Computed values

Calculations on a HfH2(101)/AlSb(110) junction with r2SCAN+rVV10 yield a shortest distance across the interface of 2.19 angstrom and an interface dipole of -0.64 eV.
Calculations on ScAg/AlGaSb2(001) with r2SCAN with HSE06 band edges (remark: this method failed its lab check) yield an Ec − EF at the interface of 0.19 eV and an EF − Ev at the interface of 0.66 eV.
Calculations on an InAs1−xPx (x = 0.8125)/InAs1−xPx (x = 0.375) heterostructure grown on InAs0.3125P0.6875(001) with HSE06 with spin–orbit coupling yield a conduction band offset of InAs0.625P0.375 with respect to InAs0.1875P0.8125 of -0.199 eV, a valence band offset of InAs0.1875P0.8125 with respect to InAs0.625P0.375 of -0.234 eV, a calculated Eg(InAs0.1875P0.8125) of 1.120 eV and a calculated Eg(InAs0.625P0.375) of 0.686 eV.
With r2SCAN with HSE06 band edges, we obtain for Cu/BAs(001) (remark: this method failed a lab check: a barrier's change between two contacts on one III–V crystal; this method failed a lab check: a barrier's change between two nitrides or other such compounds on Si or Ge) an Ec − EF at the interface of 1.43 eV and an EF − Ev at the interface of 0.33 eV.
With r2SCAN, we obtain for Ru_Ti at the C49-TiSi2(010)/Si0.5Ge0.5(001) interface (at a coverage of 1.62 × 10¹⁴ atoms cm⁻²) (remark: an idealized interface; this method failed its lab check) an interface segregation energy relative to bulk C49-TiSi2 of -1.83 eV and a ΔΦBn (doped − undoped) of -0.02 eV.
Calculations on F-43m AlSb(110) on F-43m ZrCoBi(110) with r2SCAN+rVV10 with HSE06 band edges yield a valence band offset of AlSb with respect to ZrCoBi of -0.36 eV and a conduction band offset of AlSb with respect to ZrCoBi of -0.10 eV.
With HSE06 with spin–orbit coupling, we obtain for an In0.4375Ga0.5625As0.0625P0.9375/GaAs1−xPx (x = 0.625) heterostructure grown on GaAs0.375P0.625(001) a conduction band offset of GaAs0.375P0.625 with respect to In0.4375Ga0.5625As0.0625P0.9375 of 0.105 eV, a valence band offset of In0.4375Ga0.5625As0.0625P0.9375 with respect to GaAs0.375P0.625 of -0.043 eV, a calculated Eg(In0.4375Ga0.5625As0.0625P0.9375) of 1.974 eV and a calculated Eg(GaAs0.375P0.625) of 2.037 eV.
With r2SCAN+rVV10 with HSE06 band edges, we obtain for P-3m1 PtSe2(0001) on P-3m1 CaMg2Sb2(0001) (remark: this method failed a lab check: a barrier's change between two metals on one substrate) an Ec − EF at the interface of 1.33 eV and an EF − Ev at the interface of -0.15 eV.
Calculations on monolayer WSSe (Se side down) on Ag(100) with r2SCAN+rVV10 with HSE06 band edges (remark: this method failed a lab check: a barrier's change between two contacts, against spectra) yield an Ec − EF at the interface of 0.757 eV and an EF − Ev at the interface of 1.173 eV.
With r2SCAN+rVV10 with HSE06 band edges, we obtain for Im-3m Na(110) on Pbca HfO2(011) (remark: this method failed a lab check: a barrier's change between two metals on one substrate) an Ec − EF at the interface of 1.13 eV and an EF − Ev at the interface of 4.88 eV.
With r2SCAN+rVV10, we obtain for Cmcm NbB(010) on P-3m1 Ta2C(10-10) an interfacial work of separation of 5.26 J/m^2, a shortest distance across the interface of 2.41 angstrom and a ΔΦ (NbB relative to Ta2C) of 0.40 eV.
With a dielectric-dependent hybrid with spin–orbit coupling, we obtain for β-Al1.5In0.5O3/β-In0.25Ga1.75O3 on β-In0.25Ga1.75O3(001) (remark: this method failed a lab check: barrier for holes) a valence band offset of β-Al1.5In0.5O3 with respect to β-In0.25Ga1.75O3 of -0.327 eV.
Calculations on Au(111) on TiO2(101) (rutile structure) with r2SCAN+rVV10 with HSE06 band edges yield an Ec − EF at the interface of 0.72 eV. In the lab, Au on TiO2 shows a Schottky barrier for electrons of 1 eV (film, approximate, air pressure lowered to 40 mbar, current-voltage).
Calculations on Mg incorporated on Ge or Si sites at the boundary between the Si0.5Ge0.5 layer and the underlying Si(110) (at a coverage of 1.19 × 10¹⁴ atoms cm⁻²) with r2SCAN (remark: another sort of site lies lower; the alloy is an ordered stand-in) yield a dopant segregation energy (interface minus Si bulk) of -0.46 eV, an energy of segregation to the interface from within Si0.5Ge0.5 of 0.03 eV and a partition energy in Si0.5Ge0.5 relative to Si of -0.49 eV.
Calculations on a Pt6Si5(001)/TiAlN2(001) [rock salt (100)] junction with r2SCAN+rVV10 yield an interfacial work of separation of 2.73 J/m^2, a shortest distance across the interface of 2.44 angstrom and a ΔΦ (Pt6Si5 relative to TiAlN2) of 3.47 eV.
With r2SCAN with HSE06 band edges, we obtain for TaCo2Ga on ZnSe(001) (remark: this method failed its lab check) an Ec − EF at the interface of 0.86 eV and an EF − Ev at the interface of 1.44 eV.
With r2SCAN+rVV10, we obtain for a Zn2SnO4(001) [spinel (100)]/ZnGa2Te4(100) junction an interfacial work of separation of 0.32 J/m^2, a shortest distance across the interface of 2.70 angstrom and an interface dipole of 0.39 eV.
Calculations on TiCu2Al/6H-SiC(0001) with r2SCAN yield an areal energy density of the interface of 2.00 J/m^2.
With HSE06, we obtain for substitutional Co on the Ni site at the NiSi(010)/Si(001) interface (at a coverage of 1.69 × 10¹⁴ atoms cm⁻²) (remark: an idealized interface; the same calculation in r2SCAN failed its lab check) an electron Schottky barrier height of 0.70 eV and a valence-band Schottky barrier of 0.45 eV.
Calculations on a bcc W(110)/Pb2ZrTiO6(110) [perovskite (100)] junction with r2SCAN+rVV10 (remark: this method failed a lab check: work of separation) yield an interfacial work of separation of 2.19 J/m^2.
Calculations on an AlxGa1−xP (x = 0.375)/InxGa1−xP (x = 0.1875) heterostructure grown on Al0.375Ga0.625P(001) with HSE06 with spin–orbit coupling yield a conduction band offset of In0.1875Ga0.8125P with respect to Al0.375Ga0.625P of 0.169 eV, a valence band offset of Al0.375Ga0.625P with respect to In0.1875Ga0.8125P of -0.310 eV, a calculated Eg(Al0.375Ga0.625P) of 2.235 eV and a calculated Eg(In0.1875Ga0.8125P) of 2.095 eV.
Calculations on an AlAs0.375P0.5Sb0.125/In0.3125Al0.6875As0.3125P0.6875 heterostructure grown on GaAs(001) with HSE06 with spin–orbit coupling yield a conduction band offset of In0.3125Al0.6875As0.3125P0.6875 with respect to AlAs0.375P0.5Sb0.125 of 0.131 eV, a valence band offset of AlAs0.375P0.5Sb0.125 with respect to In0.3125Al0.6875As0.3125P0.6875 of 0.148 eV, a calculated Eg(AlAs0.375P0.5Sb0.125) of 1.762 eV and a calculated Eg(In0.3125Al0.6875As0.3125P0.6875) of 2.042 eV.
With r2SCAN, we obtain for Zr2Co/Ge(001) an areal energy density of the interface of -0.41 J/m^2.
With r2SCAN+rVV10, we obtain for Ibam SiS2(010) on I-42d ZnSiAs2(100) an interfacial work of separation of 0.21 J/m^2, a shortest distance across the interface of 3.28 angstrom and an interface dipole of -0.06 eV.
With r2SCAN+rVV10, we obtain for a Mo2N(001)/PbSe(100) junction (remark: this method failed a lab check: work of separation) an interfacial work of separation of 1.47 J/m^2.
Calculations on a Hf2Ge(112)/TiS3(10-1) junction with r2SCAN+rVV10 (remark: this method failed a lab check: work of separation) yield an interfacial work of separation of 3.29 J/m^2.
With dielectric-dependent PBE0, we obtain for a film of a-La0.9Sn0.1O1.55 on GaN (remark: a learned potential made the glass) a calculated Eg of the dielectric of 4.792 eV.
With r2SCAN, we obtain for crystalline Ta3TiN4 on an a-HfO2 substrate, with 7 O/nm² at the interface (remark: a learned potential made the glass; this method failed its lab check) a Φm,eff of 5.016 eV.
With r2SCAN with HSE06 band edges, we obtain for crystalline Tc3Nb on amorphous HfSiO4 (remark: a learned potential made the glass; doubtful) an EF − Ev at the interface of 4.091 eV.
Calculations on a film of Ir(001) on LiCl(110) with r2SCAN+rVV10 with HSE06 band edges yield an Ec − EF at the interface of 4.07 eV.
Calculations on a Ru5Si3(010)/Sc2Se3(001) junction with r2SCAN+rVV10 (remark: this method failed a lab check: work of separation) yield an interfacial work of separation of 2.26 J/m^2.
Calculations on P-4m2 AlInAs2(112) [zincblende (110)] on F-43m BeTe(110) with r2SCAN+rVV10 yield an interfacial work of separation of 1.38 J/m^2, a minimum film–substrate interatomic distance of 2.21 angstrom and an interface dipole of -0.01 eV.